TiTl2O3 (Pnma) was studied in HSE06, where its computed VBM–CBM gap equals 1.18 eV. Within r²SCAN, Sr3GeO5 (P4/ncc) is found to have a bulk modulus B of 54 GPa. La3Cu3Bi4 (I-43d) was studied in r²SCAN, where its theoretical density equals 9.36 g/cm³ and its energy of cohesion equals 4.02 eV atom⁻¹. TiZrCa2Ge2O10 (P-1) was studied in r2SCAN+rVV10, where its rigidity modulus equals 65 GPa and its modulus of elasticity equals 166 GPa. AlFeLu (Amm2) was studied in r²SCAN, where its bulk modulus B equals 94 GPa. Within r²SCAN, CoBaO3 (C2/m) is found to have a magnetic moment per atom of 0.20 μ_B/atom. Within r²SCAN, PdBe2 (Fddd) is found to have a theoretical density of 6.69 g/cm³, an energy relative to the most stable decomposition products of 33 meV atom⁻¹, an energy of cohesion of 4.31 eV atom⁻¹ and a density of states at the Fermi level of 0.20 per eV per atom. Within r²SCAN, a neutral W vacancy in CsScW2O8 (P-3m1) is found to have a vacancy-induced change in total magnetic moment of 0.00 μ_B. KZr2As3O12 (R-3c) was studied in r2SCAN+rVV10, where its magnetic moment per atom equals 0.00 μ_B/atom. K3U2O7 (I4/mmm) was studied in r²SCAN (remark: the magnetic order is undecided), where its magnetic moment per atom equals 0.00 μ_B/atom. Within r2SCAN+rVV10, a neutral O vacancy in Bi2TiO5 (Cmc21) (O-rich) is found to have an E_form of 3.86 eV. Within r²SCAN, Sn4Cu9Nd(001) surface (I4/mcm) is found to have a r²SCAN ΔE_ads(F) of -1.58 eV. Within r²SCAN, In9Ni4Tb11 (Cmmm) is found to have an E_form of -0.63 eV atom⁻¹. ZnTbGe (P63/mmc) was studied in r2SCAN+rVV10, where its V/N equals 19.9 A^3/atom. Ga11Co4Mn9(100) surface (C2/m) was studied in r²SCAN (remark: perhaps lowered by a distortion), where its surface energy σ equals 1.24 J/m^2. AlInZnSe4(100) surface (I-4) was studied in r2SCAN+rVV10, where its ionization potential (IP) equals 6.11 eV.